DFT results

According to r²SCAN, Sr<sub>2</sub>ZrTiO<sub>6</sub> (space group Fm-3m) has a theoretical density of 5.209 g/cm3, an avg. NN distance r<sub>NN</sub> of 2.146 Å, a length of lattice vector a of 8.058 Å and a mean bond length between the Sr site and its 8 nearest neighbours of 2.850 Å.